First-principles data

Calculations on the etch step (*N)2(*NH)SiF + HF(g) + MeOH(g) → (*N)2SiF2···*NH2 + CH3OH(g) (HF adding across the Si-N back bond (to *NH), with MeOH as the proton's relay) on β-Si3N4(0001) (NH2: 6.0 nm⁻², NH: 6.0 nm⁻²) (1.50 nm² supercell) with transition-state theory on HSE06-D3(BJ)//r²SCAN+rVV10 with a ωB97M-V cluster correction (remark: r2SCAN+rVV10 missed its lab check on barriers; a higher saddle may lie on the way; the products lie above the transition state) yield a log10 of the rate constant in s⁻¹ for reaction from the adsorbed state at 25 °C of -12.6, a log10 of the rate constant in s⁻¹ for reaction from the adsorbed state at 250 °C of -2.1 and a log10 of the rate constant in s⁻¹ for reaction from the adsorbed state at 600 °C of 3.5.
Calculations on an In atom (bonded to 6 O; 3.29 Å from the defect) at an O vacancy (charge +2; the missing O was bonded to 3 In and 1 Ga; nearest metals In at 2.2 Å, In at 2.3 Å, Ga at 2.4 Å, In at 2.5 Å and In at 3.3 Å) in amorphous In-Ga-Zn-O (In:Ga:Zn = 2:1:1) with r²SCAN (remark: such values missed their lab check, which had only other elements; a learned potential made the glass; the sign means little, as η is near 1) yield a C_Q(¹¹⁵In) of 171 MHz and an EFG asymmetry parameter η of 0.90.
With r²SCAN ΔSCF, we obtain for the O atom (of those within 4 Å) whose 1s level changes most at an O vacancy holding one H (charge +1) in amorphous In-Ga-Zn oxide (In:Ga:Zn = 3:1:2) (remark: not checked against measurements; a learned potential made the glass; without the cell's charged background, about 0.2 eV higher per unit of positive charge; some sites aren't minima in HSE06; some sites include a lasting rearrangement of the glass) an avg. ΔBE(O 1s) (21 sites, vs. mean O BE of the defect-free film) of 0.01 eV, a lowest O 1s core-level shift among 21 sites, relative to the mean O 1s binding energy of the defect-free film of -0.83 eV and an O 1s core-level shift (CLS) from the mean O 1s BE of the defect-free film, maximum across 21 sites of 0.71 eV.
With harmonic transition-state theory on optB88-vdW//rev-vdW-DF2, we obtain for the reaction N2* → 2 N* on Al/Cu-terminated η2-CuAl(001) (axes b < c < a) (remark: the same calculation in rev-vdW-DF2 missed its lab check on barriers) a log₁₀ of the forward rate constant k_f (s⁻¹) at 200 °C of -3.5, a log₁₀ of the forward rate constant k_f (s⁻¹) at 300 °C of -1.0, a log₁₀ of the forward rate constant k_f (s⁻¹) at 400 °C of 0.9, a log10 of the reverse reaction rate per site in s⁻¹ at unit coverages and 300 °C of -6.8 and a log10 of the reactive sticking coefficient at 300 °C of -13.9.
With HSE06 ΔSCF on r²SCAN+rVV10 geometries, we obtain for a Hf atom (in C8H25HfN4; bonded to 4 N, and to O of the surface) of reacted Hf(NMe2)4 (turned into C8H25HfN4 (with H from the slab, on O)) on hydroxylated wurtzite ZnO(10-10) with 3.0 on-top OH, 3.0 μ-OH and 3.0 H2O per square nanometre (adsorbate coverage of 0.75 per nm²) (remark: its lab check passed, but had no case like this; its calibration, in a metal, may not carry over; other products may be lower; less sure for a transition metal in a compound) a Hf 4f7/2 binding energy (referenced to the vacuum level of the adsorbate-free surface, calibrated to one measured line) of 20.19 eV.
Calculations on an In atom (neighbours O at 2.08, 2.08, 2.13, 2.19 and 2.23 Å; nearest metal Ga at 3.00 Å; 2.73 Å from the defect) at interstitial H (charge +1; as a hydroxyl; nearest metals Ga at 2.3 Å, Ga at 2.5 Å, In at 2.7 Å, In at 2.8 Å and Ga at 3.3 Å) in amorphous In-Ga-O with In:Ga = 1:1 with LAK ΔSCF on r²SCAN geometries (remark: not checked against measurements; a learned potential made the glass; includes a lasting rearrangement of the glass; without the cell's charged background, about 0.2 eV higher per unit of positive charge) yield an In 3d chemical shift in binding energy, referenced to the average of all In sites in the defect-free film of 0.42 eV.
Calculations on an O self-interstitial next to an O self-interstitial (O_{i}–O_{i}) in HfO2 (hafnia) in Pca21, #29 (charge +1, spin 1/2, about C1 symmetry, nucleus: Hf with 8 O at 1.99 to 2.28 Å, 2.97 Å from the atom with the most spin) with r²SCAN on HSE06 geometries (remark: this charge is never the stable one; the electron may be partly the host's own) yield a ∫(ρ↑ − ρ↓) dV over the atom's Voronoi cell of 0.000 electrons.
Calculations on one In atom adsorbed on clean p(2×2)-reconstructed Ge(100) with asymmetric dimers with transition-state theory on PBEsol with r²SCAN+rVV10's prefactor (remark: the same calculation in r2SCAN+rVV10 missed its lab check on barriers; the search for paths was incomplete) yield a rate constant k_hop(25 °C) per path, second easiest direction of 2.1e+08 s⁻¹, a rate constant k_hop(100 °C) per path, second easiest direction of 1.4e+09 s⁻¹, a rate constant k_hop(250 °C) per path, second easiest direction of 1.2e+10 s⁻¹ and a rate constant k_hop(400 °C) per path, second easiest direction of 3.8e+10 s⁻¹.
With r²SCAN ΔSCF on r²SCAN+rVV10 geometries, we obtain for a Sn atom (bonded to 4 F) of intact adsorbed SnF4 on bare Cu(111) surface (adsorbate coverage of 1.14 per nm²) (remark: its lab check passed, but had no case like this; partly dissociated, with a bond stretched by over 18%; its calibration, in a metal, may not carry over) a Sn 3d5/2 core-level binding energy relative to E_F (calibrated against one experimental peak) of 486.74 eV.
With r²SCAN, we obtain for NbAl3 (niobium trialuminide) in I4/mmm, #139 (D0₂₂, uniaxial tension along [001], other stresses relaxed) (remark: past the first instability in r2SCAN) a bond length d of the most stretched Al–Al pair at a tensile strain of 17.5% of 3.150 Å, a bond length d of the most stretched Al–Al pair at a tensile strain of 20% of 3.192 Å, a bond length d of the most stretched Al–Al pair at a tensile strain of 22.5% of 3.234 Å, a bond length d of the most stretched Al–Al pair at a tensile strain of 25% of 3.276 Å, a bond length d of the most stretched Al–Al pair at a tensile strain of 27.5% of 3.319 Å and a bond length d of the most stretched Al–Al pair at a tensile strain of 30% of 3.362 Å.
With LDA on r²SCAN+rVV10 geometries, we obtain for an isolated slab with 8 metal-atom layers built from bulk P21/c ZrO2 in the (-101) orientation (NH3 coverage of 3 per 35 Å² on each side) (remark: not checked against measurements) a surface formation energy (mean of both faces, relative to the crystal and free NH3 at 0 K) of -0.03 J/m^2 and an energy above the monoclinic bulk (space group P21/c), with NH3 referenced to the free molecule at 0 K of -8.2 meV per cation.
Calculations on an ordered alloy with cadmium at a site fraction x = 1/16 on the ruthenium sublattice of Ru (ruthenium) in P63/mmc, #194 (cell formula Ru15Cd, SG P-6m2, charge 0) with PBEsol yield a lattice constant a_avg expressed for the parent unit cell of 2.708 Å and a mean cell parameter c, normalised to the host cell of 4.291 Å.